{"compound": "SrRuGe3", "space_group": "P63/mmc", "system": "(11-20) surface, 9.2 Å film", "method": "r²SCAN", "surface energy [J/m2]": 1.0}
{"compound": "Pt2NiCu9", "space_group": "P-3m1", "system": "(0001) surface, 12.5 Å film", "method": "HSE", "remark": "doubtful: it includes the strain energy of another functional's geometry", "surface energy [J/m2]": 1.3}
{"compound": "F4K2Pd", "space_group": "C2/m", "system": "(110)-oriented surface, 10.0 Å thick layer", "method": "HSE", "surface energy [J/m2]": 0.3}
{"compound": "CuGaO3SSr2", "space_group": "P4/nmm", "system": "(100)-oriented surface, 9.6 Å thick layer", "method": "HSE12", "remark": "doubtful: it includes the strain energy of another functional's geometry", "surface energy [J/m2]": 1.0}